Formula  Symmetry  System  Functional  Result
RuAl$_{3}$  R$\bar{3}$m, no. 166  -  r2SCAN  density 5.026 g/cm³; average nearest-neighbour interatomic distance 2.608 angstrom; lattice parameter a 2.873 angstrom; c lattice constant 25.25 angstrom; Ru-site bond length averaged over the 6 nearest neighbours 2.535 angstrom
YInAlN$_{3}$  P3m1, no. 156  -  PBEsol  V/N 11.7 Å³/atom
CoNi$_{3}$Si$_{8}$  Pmmm, no. 47  ε$_{biax}$ = +2% in the (001) plane  PBE  maximum first-shell bond length around silicon 2.383 angstrom; lattice strain perpendicular to the (001) planes -1.435 %
HfMoSi  Pnma, no. 62  sheared by +4.5% between the [010] and [001] axes  PBEsol  average nearest-neighbour interatomic distance 2.536 angstrom; minimum distance from Hf to its nearest neighbors 2.687 angstrom; maximum first-shell bond length around hafnium 3.118 angstrom
VS$_{2}$  -  2D sheet, in the unit cell of TaS$_{2}$  PBE  maximum site-projected spin moment 0.947 μB
Ge$_{3}$Si$_{3}$N$_{8}$  P31c, no. 159  ε$_{biax}$ = +2% in the (0001) plane  r2SCAN  lattice strain perpendicular to the (0001) planes -1.060 %
WMo$_{3}$N$_{4}$  P$\bar{3}$m1, no. 164  -  SCAN  density of electronic states g(E) within roughly 0.2 eV on either side of the Fermi level 0.340 states/eV per atom
TiW$_{2}$TaSi$_{4}$  Pmm2, no. 25  -  PBE  lattice parameter a 3.020 angstrom; cell length b 7.754 angstrom; c lattice constant 5.212 angstrom; density 9.646 g/cm³; average nearest-neighbour interatomic distance 2.578 angstrom